First-principles data

Zr5CdPb3 [P6_3/mcm, No. 193] was studied in r2SCAN meta-GGA, where its lattice parameter a equals 8.878 angstrom, its unit cell dimension c equals 5.999 angstrom, its ρ_calc equals 9.652 g/cm^3, its average nearest-neighbor distance equals 2.966 angstrom and its Cd–neighbour distance averaged over the 8 closest atoms equals 2.933 angstrom.

Within HSE06 hybrid DFT, the (010) surface of Ca4AgCuN2 [Amm2] (3.5 Å film) is found to have a valence band maximum below the vacuum level of 2.58 eV.

RbGd2CuS4 [Cmcm] was studied in HSE06 hybrid DFT, where its calculated widest DOS gap near the Fermi level E_F equals 1.797 eV, its calculated energy of the lowest unoccupied state relative to the highest occupied state equals 1.797 eV and its largest local spin magnetic moment μ_spin equals 7.011 Bohr magnetons.

A (10-10) slab of Sc4Au3Ge [R-3m, No. 166] (4.1 Å film) was studied in r²SCAN+SOC, where its mean density of states in a window of roughly ±0.2 eV centred on E_F equals 0.792 states/eV per atom.

Within r²SCAN+rVV10, BaBi2O6 [Fddd, No. 70] is found to have an E_f of -1.52 eV atom⁻¹.

Within DFT (PBEsol), a lead substitutional on antimony in SnSb3 [R-3m, No. 166] (1 in 24) is found to have a mean density of states in a window of roughly ±0.4 eV centred on E_F of 0.443 states/eV per atom.

Mn2PtNi3 [P2/m, No. 10] was studied in PBEsol+DMFT, where its largest persistent d-electron local moment in the paramagnet equals 3.644 Bohr magnetons and its largest instantaneous d-shell moment m_inst equals 3.787 Bohr magnetons.

Within DFT (PBEsol), MgHg4STe2Se2 [Pm] is found to have a cell volume per atom of 30.0 Å^3/atom.